Zr₇N₈ (space group P1̄, triclinic), dilute limit of Cl doping; DFT-r2SCAN; heat of solution of Cl on N's site 0.72 eV; heat of solution of Cl on N's site at saturation 3.18 eV; change of volume by one atom of Cl on N's site 9.4 Å³
Hf11N12 (space group P-1), dilute Cl solute; DFT-r2SCAN; heat of solution of Cl on N's site 1.57 eV; heat of solution of Cl on N's site at saturation 4.12 eV; change of volume by one atom of Cl on N's site 5.4 Å³